At the HSE06//r²SCAN+rVV10 level, β-Si<sub>3</sub>N<sub>4</sub>(10-10) after exchange of 3.0 N/nm² for F at a F:N ratio of 3:1, starting from the bare surface (1.32 nm² cell) (remark: a rebuilt layer, which a real surface needn't reach) shows a valence band maximum of the slab's upper half relative to vacuum of -7.62 eV and a local LUMO energy in the slab's upper half (vacuum level as zero) of -2.54 eV.
At the ωB97M-V//PBE0-D3(BJ) level, the gas-phase reaction SiF4(NCMe) → SiF4 + MeCN (NCMe: acetonitrile) (remark: not checked against measurements; a ligand is only loosely held) shows a BDE_298 of 12.6 kJ mol⁻¹, a Gibbs energy change on reaction at 298 K and 1 bar of -19 kJ mol⁻¹, a Gibbs energy change on reaction at 500 K and 1 bar of -44 kJ mol⁻¹ and a Gibbs energy change on reaction at 700 K and 1 bar of -69 kJ mol⁻¹.
According to r2SCAN, an O atom (bonded to 3 Ga; 3.11 Å from the defect) at an O vacancy (charge +2; the missing O was bonded to 1 Ga and 2 Zn; nearest metals Zn at 1.9 Å, Ga at 2.4 Å, Zn at 2.5 Å, Ga at 2.8 Å and Zn at 3.6 Å) in amorphous InGaZnO_x (In/Ga/Zn molar ratio 1/3/6) (remark: not checked against measurements; a learned potential made the glass; without the cell's charged background, about 0.2 eV higher per unit of positive charge; with the core hole its sign may differ) has an initial-state chemical shift of the O 1s binding energy from its mean in the defect-free film of 0.52 eV and a ΔE<sub>B</sub>(O 1s, initial state) with respect to the same site in the defect-free cell of -0.08 eV.
According to RPBE//rev-vdW-DF2, the reaction Ni(dmap)2(g) + 3 SiH2I2(g) → NiSi2(s) + CH3N(CH3)CH2C(CH3)O(g) + CH3CHCH2(g) + CH3NCH2(g) + SiI2(g) + H2(g) + H2O(g) + 4 HI(g) (dmap: 1-dimethylamino-2-propoxide) (remark: this method missed its lab check, putting depositions too far uphill) has an electronic energy change of the reaction, ΔE of 2.84 eV, a reaction free energy at 200 °C with each gas at 1 bar of -2.27 eV, a reaction free energy at 300 °C with each gas at 1 bar of -3.21 eV and a reaction free energy at 400 °C with each gas at 1 bar of -4.17 eV.
At the r2SCAN level, migration of the phosphorus interstitial in 4H-SiC (path: the lowest for long-range travel within one plane, charge -1) (remark: a rival form or path lies close; not checked against measurements) shows a ΔV<sub>m</sub> (> 0 if the migration barrier rises under compression) of -3.9 Å3, a biaxial strain sensitivity of the activation energy for migration, (001) plane, tension positive of 167 meV/%, a lowest (signed) strain coefficient of the migration energy among orientations, under uniaxial tension along [100] of -21 meV/% and a largest (most positive) strain coefficient of the migration energy among orientations, under uniaxial tension along [100] of 153 meV/%.
At the HSE06-D3(BJ)//r²SCAN+rVV10 with a ωB97M-V cluster correction level, the etch step (*O)3Si(OH) + H2O(g) → (*O)2Si(OH)2 + *OH (H2O breaking the Si-O back bond, with a neighbouring group of the surface as the proton's relay) on (101) surface of α-cristobalite SiO<sub>2</sub> with a single-silanol density of 4.9 nm⁻² (1.63 nm² cell) (remark: not checked against measurements) shows an energy of adsorption before reaction (negative = favourable) of -0.70 eV and a reaction energy from separated reactants to product of 0.60 eV.
According to CCSD(T)//ωB97X-D3(BJ), gaseous MgI(OH) (name: hydroxoiodomagnesium) (remark: not checked against measurements) has a first vertical ionization energy of 9.75 eV, an IP_ad of 9.46 eV, a VEA of 0.25 eV, an adiabatic electron affinity (EA_a) of 0.82 eV and a vertical detachment energy of the anion of 1.66 eV.
At the ωB97X-D3(BJ) level, gaseous Zr(OMe)4(NH3) (name: amminetetramethoxozirconium) shows a Hirshfeld charge q(Zr) of 0.78 e, a lowest net charge (Hirshfeld) on an individual methoxido ligand of -0.26 e, a highest charge on one methoxido ligand from Hirshfeld population analysis of -0.22 e and a Hirshfeld charge of the ammine ligand of 0.24 e.